According to DFT (r2SCAN), Ga4O3(BO3)2 (space group C2/m, No. 12) has a CBM effective mass of 0.44 m_0.
At the DFT (r2SCAN) level, PuHfO3 (space group Pnma, No. 62) shows a CBM effective mass of 1.80 m_0.
At the r²SCAN+U level, Ag2FeF5 (space group Immm, No. 71) shows a CBM effective mass of 16.00 m_0.
At the DFT (r2SCAN) level, YGeSbO5 (space group Pbca) shows a CBM effective mass of 0.63 m_0.
At the r²SCAN+rVV10 level, AuRhCl4 (space group C2/c) shows a CBM effective mass of 5.50 m_0.
According to DFT (r2SCAN), kesterite Ag2ZnGeS4 (space group I-4, No. 82) has a CBM effective mass of 0.20 m_0.
At the r²SCAN+rVV10 level, AsPS4 (space group P-1, No. 2) shows a CBM effective mass of 3.50 m_0.
According to r²SCAN+rVV10, C8H5NiS3Se2 (space group P21, No. 4) has a CBM effective mass of 13.00 m_0.
At the r²SCAN+U+rVV10 level, RbMnPdCl6 (space group Cm) shows a CBM effective mass of 0.17 m_0.
At the r²SCAN+rVV10 level, Ra(H2S)(SH)2 (space group Pmc21, No. 26) shows a CBM effective mass of 0.55 m_0.
At the r²SCAN+rVV10 level, HfP2Se6 (space group R3, No. 146) shows a CBM effective mass of 1.70 m_0.
According to r²SCAN+rVV10, C22H13BrO3 (space group P-1, No. 2) has a CBM effective mass of 9.70 m_0.
According to r²SCAN+rVV10, Ga2SeS (space group P-3m1) has a CBM effective mass of 0.53 m_0.
According to r²SCAN+rVV10, TlHoSe2 (space group R-3m) has a CBM effective mass of 0.74 m_0.
At the r²SCAN+rVV10 level, RbNpCl4 (space group C2/c, No. 15) shows a CBM effective mass of 0.54 m_0.
According to r²SCAN+U, Na3GaCr2O6 (space group C2/m, No. 12) has a CBM effective mass of 4.80 m_0.
According to DFT (r2SCAN), Am2Zr2O7 (space group Fd-3m) has a CBM effective mass of 9.80 m_0.
According to r²SCAN+rVV10, CuSe2Br (space group P21/c) has a CBM effective mass of 1.10 m_0.
At the r²SCAN+rVV10 level, CsNpPo2 (space group P63/mmc, No. 194) shows a CBM effective mass of 0.61 m_0.
At the r²SCAN+U level, CrTa2O5N (space group Cmmm, No. 65) shows a CBM effective mass of 0.96 m_0.
According to r²SCAN+rVV10, KTlGeS3 (space group C2/m, No. 12) has a CBM effective mass of 1.10 m_0.
According to r²SCAN+rVV10, BaSrSeF2 (space group P4mm, No. 99) has a CBM effective mass of 0.50 m_0.
At the r²SCAN+rVV10 level, K(NH3)2I (space group C2/c, No. 15) shows a CBM effective mass of 0.40 m_0.
According to DFT (r2SCAN), RbRh5S8 (space group C2/m, No. 12) has a CBM effective mass of 2.10 m_0.
According to DFT (r2SCAN), NaPb2PuO6 (space group R3, No. 146) has a CBM effective mass of 11.00 m_0.
At the DFT (r2SCAN) level, La3EuZr4O14 (space group R-3m, No. 166) shows a CBM effective mass of 19.00 m_0.
According to r²SCAN+U, GdCrVO6 (space group Cc) has a CBM effective mass of 8.30 m_0.
At the r²SCAN+rVV10 level, Rb2NaLuI6 (space group Fm-3m, No. 225) shows a CBM effective mass of 1.30 m_0.
According to DFT (r2SCAN), SrYGa3O7 (space group Cmm2, No. 35) has a CBM effective mass of 0.40 m_0.
According to DFT (r2SCAN), CaScPu2O8 (space group Pmmn) has a CBM effective mass of 18.00 m_0.
At the r²SCAN+rVV10 level, C16H14F2N2O2 (space group P-1, No. 2) shows a CBM effective mass of 6.70 m_0.
At the r²SCAN+rVV10 level, Cs2Se5 (space group P212121, No. 19) shows a CBM effective mass of 1.20 m_0.